DFT results

Calculations on neutral antisite Co on the La sublattice (Co_{La}) in Ba₂CoLa₂O₁₂Te₂ [R-3] (38-atom supercell) with r²SCAN+rVV10 yield a net μ_spin per cell of 10 Bohr magnetons and a maximum atom-resolved spin moment of 2.848 Bohr magnetons.